Simulation summary

| Crystal | Case | Functional | Remark | log₁₀ of the net reaction rate per surface site (s⁻¹) at 250 °C, side reactions ignored | log₁₀ of the net reaction rate per surface site (s⁻¹) at 400 °C, side reactions ignored | log₁₀ of the net reaction rate per surface site (s⁻¹) at 550 °C, side reactions ignored |
|---|---|---|---|---|---|---|
| amorphous SiO2 with 4.1 OH/nm² | reaction MoOF4 → MoOF3* + F* at a full inhibitor layer of acetic acid (bound by AcOH + OH* → C2H3O2* + H2O; 3.4 per nm²), 1.45 nm² cell, gas at 10 Pa | transition-state theory on rev-vdW-DF2//r²SCAN+rVV10 | not checked against measurements; one patch of a glass that a learned potential made; the product can fall back, so it assumes a further step that takes 1 s; the slab has a lower form; with estimated vibrations | -19.5 | -18.3 | -17.5 |